Simulation summary

Compound, System, Method, Remark, log10 k_f(200 °C) in s⁻¹, log10 k_f(300 °C) in s⁻¹, log10 k_f(400 °C) in s⁻¹
reaction Ru(PhEt)(chd)* → Ru(PhEt)* + chd* on Ru(10-15), "PhEt: ethylbenzene, chd: 1,3-cyclohexadiene", harmonic transition-state theory on RPBE//rev-vdW-DF2, a bond is so stretched that an adsorbate may be little more than its pieces, 6.5, 7.7, 8.6